Computed values

FeMoI4Cl (C2/m, No. 12); r2SCAN+U+rVV10; magnetic moment: 0.00 μB/atom
La8Ni4Al4I3 (P-6m2, No. 187); DFT-r2SCAN (remark: the magnetic order is undecided); magnetic moment: 0.01 μB/atom
FeGa2S4 (P-3m1); r2SCAN+rVV10; magnetic moment: 0.00 μB/atom
NiMnI4 (Imma); r2SCAN+U; magnetic moment: 0.00 μB/atom
RbAlMoI7 (Cmc21); r2SCAN+rVV10; magnetic moment: 0.00 μB/atom
ZrB6O9Te2 (P321, No. 150); r2SCAN+rVV10; magnetic moment: 0.00 μB/atom
potassium hexafluoroantimonate(V) (R-3m, No. 166); r2SCAN0; magnetic moment: 0.00 μB/atom
HfPdSb (Pnma, No. 62); DFT-PBE; magnetic moment: 0.00 μB/atom
TmS (Fm-3m); DFT-PBE (remark: 4f moments left out); magnetic moment: 0.00 μB/atom
K3YF6 (Fm-3m); r2SCAN+rVV10; magnetic moment: 0.00 μB/atom
K2NaIF2 (Pnma, No. 62); DFT-r2SCAN; magnetic moment: 0.00 μB/atom
Ti3Mo2C5 (R-3m); DFT-PBE; magnetic moment: 0.00 μB/atom
LuGa2 (Imma, No. 74); DFT-r2SCAN; magnetic moment: 0.00 μB/atom
K2NiO2 (Immm); r2SCAN+rVV10; magnetic moment: 0.00 μB/atom
SrMn2O4 (P21/c); r2SCAN+U+rVV10; magnetic moment: 0.00 μB/atom
Mn3RhAl4 (P4/mmm, No. 123); DFT-r2SCAN (remark: the magnetic order is undecided); magnetic moment: 0.32 μB/atom
RbBa2Ta3O10 (Amm2, No. 38); DFT-r2SCAN; magnetic moment: 0.00 μB/atom
SrZrN2 (R-3m, No. 166); r2SCAN+rVV10; magnetic moment: 0.00 μB/atom
bismuth trioxide (Cmc21, No. 36); optB86b-vdW; magnetic moment: 0.00 μB/atom
UMoC2 (Pnma, No. 62); DFT-PBE; magnetic moment: 0.00 μB/atom
HClO (R-3); r2SCAN+D4; magnetic moment: 0.00 μB/atom
CsBr3 (I4/mcm); r2SCAN+rVV10; magnetic moment: 0.00 μB/atom
TaV2B6 (P6/mmm); DFT-PBE; magnetic moment: 0.00 μB/atom
manganese(III) arsenate (I41md, No. 109); DFT-r2SCAN; magnetic moment: 0.66 μB/atom
magnesium germanium diphosphide (I-42d, No. 122); DFT-r2SCAN; magnetic moment: 0.00 μB/atom
calcium tungsten oxide (I41/a, No. 88); DFT-HSE06; magnetic moment: 0.00 μB/atom
phenakite-type lithium zinc orthophosphate; DFT-r2SCAN; magnetic moment: 0.00 μB/atom
KFe2F6 (P4/nmm, No. 129); r2SCAN+U; magnetic moment: 0.11 μB/atom
PtAlSi (F-43m, No. 216); DFT-r2SCAN; magnetic moment: 0.00 μB/atom
wurtzite indium(III) phosphide; DFT-HSE06; magnetic moment: 0.00 μB/atom
RbC8 (Fddd); r2SCAN+rVV10; magnetic moment: 0.00 μB/atom
KOsO4Cl (F-43m, No. 216); r2SCAN+rVV10; magnetic moment: 0.00 μB/atom